DFT results

crystal  case  method  remark  result
H/O/TiN(111) with a full O layer on the next-layer N sites and an H:O ratio of 1:3, H sitting on O  MoCl5 adsorbed, 0.93 nm² cell  r²SCAN+rVV10  includes a rearrangement of the surface  minimum Mo(molecule)–H(surface) distance 1.74 Å; minimum Cl(molecule)–Ti(surface) distance 2.39 Å; minimum Cl(molecule)–H(surface) distance 2.19 Å; maximum adsorption-induced Mo–Cl bond stretching in the molecule 15 %; Bader charge of the adsorbate -0.86 e
amorphous Ta2O5 with 4.7×10¹⁴ OH/cm²  reaction OH* + Hacac → acac* + H2O (Hacac = acetylacetone (enol)), 1.27 nm² cell, gas at 10 Pa  transition-state theory on ωB97M-V//r²SCAN+rVV10  r2SCAN+rVV10 missed its lab check on sticking probabilities; one patch of a glass that a learned potential made; the slab has a lower form  log₁₀ of the net reaction rate per surface site (s⁻¹) at 150 °C, side reactions ignored 4.4; log₁₀ of the net reaction rate per surface site (s⁻¹) at 250 °C, side reactions ignored 4.4; log₁₀ of the net reaction rate per surface site (s⁻¹) at 350 °C, side reactions ignored 4.3; log₁₀ of the net reaction rate per surface site (s⁻¹) at 450 °C, side reactions ignored 4.2
isolated neutral As–Mo atom pair  lowest electronic state found, classical scattering by the repulsive part of the potential, by centre-of-mass energy  scalar-relativistic PBE0  not checked against measurements  momentum-transport cross section for collisions at 100 eV 4.51 Å²; momentum-transport cross section for collisions at 300 eV 2.80 Å²; momentum-transport cross section for collisions at 1000 eV 1.49 Å²; momentum-transport cross section for collisions at 3000 eV 0.803 Å²
polar Pca2₁ Hf0.5Zr0.5O2 containing Y on 12.5% of cation sites together with compensating O-site vacancies on 3.12% of O sites  (111) film at 0% biaxial strain, one quasi-random Hf14Zr14Y4O62 cell  DFT-r2SCAN  not checked against measurements  unit-cell edge length a 5.264 Å; unit-cell edge b 5.099 Å; c lattice parameter 5.147 Å